Calculated properties

When an inhibitor layer of FC6H4NH2 (bound by FC6H4NH2 → C6H5NF* + ½ H2) on bare Cu(111) surface (in-plane cell area 1.48 nm², areal density of 0.7 molecules/nm²) is calculated with r²SCAN+rVV10, the mean length of the N-Cu bonds to the surface is 2.00 Å, the mean length of the C-Cu bonds to the surface is 2.37 Å, the mean Bader charge of a molecule's largest adsorbed fragment is -0.46 e and the change in the cell's dipole moment from the uninhibited surface (positive if its positive end points outward) is 0.43 e Å.